Task: estimate the r2SCAN+rVV10 result for the reaction B-C + NH3 → B-NH2 + H-C of one molecule with one B-C bond in a-SiBCN (8 at.% H, Si₂₈B₂₄N₅₄C₈H₁₀ supercell) (at one 1.57 Å bond picked as typical, with the attacked B bonded to 2 N and 1 C, and the leaving C to 2 B and 2 Si at angles of 108°, 113° and 114° to the bond, at the transition state) (remark: the glass is a bond-switching model).
Answer: Bader charge of the attacked B 2.28 e, Bader charge of the leaving C -2.62 e, Bader charge of the molecule's N -1.52 e and Bader charge of the transferred H 0.40 e